DFT results

Zr$_{5}$CdPb$_{3}$ (No. 193) by r²SCAN -> Fermi-level density of states g(E$_{F}$) in the presence of SOC 0.67 per eV per atom
CaCd3(CO3)4 (R32) by r²SCAN -> shortest C–O bond length 1.28 Å, shortest Cd–O bond length 2.25 Å, shortest Ca–O bond length 2.43 Å